First-principles data

hexagonal CaLaPd₈B₂ (P6/mmm) was studied in DFT (r2SCAN), where its electric field gradient (EFG) Vzz at calcium nuclei equals 3.20 ×10²¹ V/m², its Ca-site field-gradient asymmetry parameter equals 0.00, its modulus of the calcium nuclear quadrupole coupling e²Qq/h equals 3.16 MHz, its highest zero-field quadrupole resonance frequency of the Ca nuclei equals 0.676 MHz, its electric field gradient (EFG) Vzz at lanthanum nuclei equals 16.6 ×10²¹ V/m² and its La-site field-gradient asymmetry parameter equals 0.00.
Within DFT (r2SCAN), tetragonal CaSc₄Ag₅ (P4/mmm) is found to have a plasma frequency of 4.33 eV, a root mean square (RMS) electron velocity on the Fermi surface of 4.70 ×10⁵ m/s, a ρλ of 13.0 ×10⁻¹⁶ Ω m², a plasma frequency along the direction where it is lowest of 3.27 eV, a ħω_p (max) of 4.77 eV and a best-axis ρλ of 11.1 ×10⁻¹⁶ Ω m².
Ba3Al2Ge2 (C2/m) was studied in DFT (r2SCAN), where its modulus of the germanium nuclear quadrupole coupling e²Qq/h equals 53.3 MHz and its highest zero-field quadrupole resonance frequency of the Ge nuclei equals 8.70 MHz.
tetragonal BaLa₄Au₅ (P4/mmm) was studied in DFT (r2SCAN), where its interband ε2 at 3 eV equals 3.7 and its interband ε2 at 5 eV equals 7.7.
Within r2SCAN+rVV10, KAg3ZrS4 (P-43m) is found to have an energy offset between the first and second valence bands of 0.00 eV.
hexagonal Zr₃NiRhIrAl₃ (P-6) was studied in DFT (r2SCAN), where its real part of the dielectric function at 633 nm equals 5.7 and its imaginary part of the dielectric function at 633 nm equals 25.
Within r2SCAN+U, triclinic Li₄CrW₃O₁₂ (P1) is found to have a shortest W–O distance of 1.81 Å, a shortest Li–O distance of 1.94 Å and a shortest Cr–O distance of 1.96 Å.
Within DFT (r2SCAN), tetragonal KNa₂NiO₂ (I4/mmm) is found to have a calculated band gap of 0.8 eV.
Within r2SCAN+U+rVV10, orthorhombic Cs₃WBr₈ (Cmc2₁) is found to have a magnitude of the spin contribution to the tungsten magnetic moment in the presence of SOC of 1.31 μ_B and a total spin moment (SOC included) of 0.97 μB per formula unit.
Within r2SCAN+U, monoclinic K₂NiPd₂O₆ (C2/m) is found to have a shortest Pd–O distance of 2.02 Å, a shortest Ni–O distance of 2.08 Å and a shortest K–O distance of 2.66 Å.
kieserite-type ZnSeO₄·H₂O was studied in r2SCAN shifted to the HSE06 gap, where its static refractive index n(0) equals 1.71, its ε_inf equals 2.93, its RI at 589 nm equals 1.73, its long-wavelength Δn equals 0.066, its 589 nm birefringence equals 0.068 and its Abbe no. equals 52.
Within r2SCAN+U, rhombohedral Ba₂FePtO₆ (R-3m) is found to have a Pugh's ratio B/G of 2.60, a compressional wave velocity of 5.07 km/s, a sound velocity vT (shear mode) of 2.55 km/s, a Debye velocity of 2.86 km/s, a T_Debye of 356 K and a minimum lattice contribution to the thermal conductivity of 0.99 W m⁻¹ K⁻¹.